Simulation summary

Compound & System & Functional & Remark & Result \\
\hline
reaction HI* → H* + I* on Al-terminated θ-CuAl2(001) precovered with 13.7 O per nm² & periodic surface cell of 1.46 square nanometres & rev-vdW-DF2 & not checked against measurements; the surface itself rearranges; the layer rearranges into a lower form than its reference; an adsorbed state may be short-lived; the layer has a lower arrangement that the search missed; may include a further rebuilding of the surface & reaction energy relative to isolated adsorbed species, without coadsorbate interactions -2.49 eV \\
H atom transfer from adsorbed HCN to the Si-terminated NbSi2(10-12) surface, leaving CN* & - & optB88-vdW//rev-vdW-DF2 & not checked against measurements & reaction energy relative to isolated adsorbed species, without coadsorbate interactions 0.40 eV \\
reaction Co(cyclo[C(CHCH3)CHCHCHCH])(EtCp)* → Co(EtCp)* + cyclo[C(CHCH3)CHCHCHCH]* on Co(0001) & - & RPBE//rev-vdW-DF2 & this method puts whole depositions too far uphill & reaction energy relative to isolated adsorbed species, without coadsorbate interactions -1.75 eV \\
reaction star-C4* → CCC* + C* on Al/Co-terminated CoAl(110) & star-C4: three bare carbon atoms around a fourth & RPBE//rev-vdW-DF2 & not checked against measurements; the program warned about an electronic state & reaction energy relative to isolated adsorbed species, without coadsorbate interactions -1.17 eV \\
clean W(110) & reaction MoCl5 → MoCl4* + Cl* at a full inhibitor layer of methanethiol (bound by MeSH → CH3S* + ½ H2; 8.1 per nm²), less one molecule per cell,, 1.48 nm² periodic slab model & r2SCAN+rVV10 & not checked against measurements; a product has no bond to the surface, and might desorb; the reference layer relaxed to a lower form & E(adsorbed products) − E(separated reactants) -1.92 eV \\
the reaction MoOCl4* → MoCl4* + O* on Si-terminated tetragonal MoSi2(112) & - & r2SCAN+rVV10//rev-vdW-DF2 & this method puts whole depositions too far uphill; the surface itself rearranges & reaction energy relative to isolated adsorbed species, without coadsorbate interactions -0.48 eV \\
elementary step SiF(ads) + H(ads) → HF(ads) + Si(ads) on Mo(110) & - & optB88-vdW//rev-vdW-DF2 & not checked against measurements & reaction energy relative to isolated adsorbed species, without coadsorbate interactions 1.91 eV \\
reaction Mo((CH3)3CN)2(N(CH3)2)2* → Mo((CH3)3CN)2(CH3NCH2)(N(CH3)2)* + H* on Mo/N-terminated β-Mo2N(001) & - & rev-vdW-DF2 & this method puts whole depositions too far uphill; the program warned about an electronic state & reaction energy relative to isolated adsorbed species, without coadsorbate interactions -0.10 eV \\
reaction Rh(acac)* → Rh* + acac* on Si-terminated MnP-type RhSi(011) (axes b < a < c) & acac: acetylacetonate & optB88-vdW//rev-vdW-DF2 & this method puts whole depositions too far uphill & reaction energy relative to isolated adsorbed species, without coadsorbate interactions 0.85 eV \\
reaction Ta(N(CH3)2)5* → Ta(CH3NCH2)(N(CH3)2)4* + H* on Al-terminated Al3Ta(110) & - & r2SCAN+rVV10//rev-vdW-DF2 & this method puts whole depositions too far uphill & reaction energy relative to isolated adsorbed species, without coadsorbate interactions -0.02 eV \\
decomposition of adsorbed CHCHCH to adsorbed C2H2 and adsorbed CH on Ni/Si-terminated NiSi(111) & - & rev-vdW-DF2 & not checked against measurements & reaction energy relative to isolated adsorbed species, without coadsorbate interactions 0.18 eV \\
clean Ru(0001) & reaction [C6H17N2Si]* + HfI4 → I* + [C6H17N2Si]HfI3* at a full inhibitor layer of bis(dimethylamino)dimethylsilane (bound by SiMe2(NMe2)2 → SiC6H17N2* + ½ H2; 1.9 per nm²), 1.57 nm² periodic slab model & rev-vdW-DF2//r2SCAN+rVV10 & not checked against measurements & E(adsorbed products) − E(separated reactants) -1.10 eV \\
H-covered Si(001)-2×1, with its top layer of Ge & reaction H* + H* → H2(g) (recombinative desorption) with one atom from each of two neighbouring top atoms that aren't dimerised (GeH-H and GeH-H), 2.36 nm² simulation cell & r2SCAN+rVV10 & not checked against measurements & overall reaction energy, products separated -0.06 eV; ΔE_rxn (adsorbed products, before desorption) -0.09 eV; desorption energy of the gaseous product 0.03 eV \\
Br-covered Ir(111) (1.0 Br atoms per nm² on the terrace) & etch step *Ir + *Br → IrBr(g) (the Ir is an adatom, and takes Br from the terrace), in-plane supercell area: 1.02 nm2 & RPBE//r2SCAN+rVV10 & not checked against measurements; its electronic state is in doubt & surface reaction energy before product desorption -0.46 eV; reaction energy to the adsorbed product in its lowest form found -1.19 eV \\
amorphous Al2O3 with 7.2 OH per 100 Å² of surface & reaction [C2H5S2]* + MoO2Cl2 → Cl* + [C2H5S2]MoO2Cl at a full inhibitor layer of 1,2-ethanedithiol (bound by ethanedithiol + OH* → C2H5S2* + H2O; 2.7 per nm²), 1.11 nm² periodic slab model & rev-vdW-DF2//r2SCAN+rVV10 & not checked against measurements; one patch of a glass that a learned potential made; the separated products may be too high; the slab has a lower form & energy of the separated products relative to the separated reactants -0.11 eV \\
the reaction SiFN(CH3)2* → SiN(CH3)2* + F* on Co/Si-terminated CoSi(100) & - & optB88-vdW//rev-vdW-DF2 & not checked against measurements & reaction energy relative to isolated adsorbed species, without coadsorbate interactions 0.60 eV \\